Q: What does PBEsol give for Hg4PbSe5 [No. 44]?
A: The effective mass of electrons is 0.31 m₀.

Task: estimate the PBEsol result for BeCs2O2 [No. 12].
Answer: effective mass of electrons 0.39 m₀

Q: What does MGGAC give for STeW [No. 160]?
A: The effective mass of electrons is 0.66 m₀.

Q: What does PBEsol give for CsH4PdRb [No. 119]?
A: The effective mass of electrons is 0.73 m₀.

Task: estimate the r2SCAN result for BaRa3Te4 [Pm-3m].
Answer: effective mass of electrons 0.40 m₀

Task: estimate the LDA result for AlBiNi2Ti2 [No. 122].
Answer: effective mass of electrons 0.71 m₀

Q: What does TM give for I4LiSc [No. 12] (remark: doubtful)?
A: The effective mass of electrons is 1.24 m₀.

Q: What does TASK give for Rb5H3Cl2 [C2/m] (remark: doubtful)?
A: The effective mass of electrons is 0.79 m₀.

Q: What does r2SCAN give for a sheet of SnGeSe2 [P21/c] (1 layer)?
A: The effective mass of electrons is 0.24 m₀.

Q: What does HSE06 give for AlAuTi [No. 216]?
A: The effective mass of electrons is 0.59 m₀.

Q: What does r2SCAN+D3(BJ)-ATM give for a two-dimensional (2D) nanosheet of In8S3Se3Te2 [No. 8] (2 layers)?
A: The effective mass of electrons is 0.20 m₀.

Q: What does PBEsol give for C2CsPtRb [No. 156]?
A: The effective mass of electrons is 0.32 m₀.

Q: What does HISS give for AlLaLu2O6 [No. 31]?
A: The effective mass of electrons is 0.45 m₀.

Task: estimate the r2SCAN result for Na3LiS4 [C222].
Answer: effective mass of electrons 0.65 m₀

Q: What does PBEsol give for Y3Sc2InN6 [C2/m] (remark: doubtful)?
A: The effective mass of electrons is 0.30 m₀.

Q: What does r2SCAN+D3(BJ) give for ordered Al0.25In0.75Se [No. 8]?
A: The effective mass of electrons is 0.15 m₀.

Q: What does r2SCAN+D3(BJ)-ATM give for N4SiSnZn2 [No. 31]?
A: The effective mass of electrons is 0.22 m₀.

Task: estimate the r2SCAN result for HgZn3S3Te [P3m1] (remark: doubtful: the gap is so narrow that the bands may be inverted).
Answer: effective mass of electrons 0.11 m₀

Task: estimate the r2SCAN result for InAlPSb [P3m1].
Answer: effective mass of electrons 0.10 m₀

Task: estimate the LDA result for YAgSnTe3 [P21/m].
Answer: effective mass of electrons 0.24 m₀

Q: What does rev-vdW-DF2 give for a two-dimensional (2D) nanosheet of PSYZn [No. 166] (2 layers) (remark: doubtful: the cell isn't fully relaxed)?
A: The effective mass of electrons is 0.12 m₀.

Task: estimate the rVV10 result for a two-dimensional (2D) nanosheet of ClHgTe [No. 2] (2 layers).
Answer: effective mass of electrons 0.19 m₀

Task: estimate the r2SCAN+D3(BJ) result for GaS [No. 12].
Answer: effective mass of electrons 0.32 m₀

Q: What does BEEF-vdW give for Ba2Cu2Cd2S5 [C2/m]?
A: The effective mass of electrons is 0.25 m₀.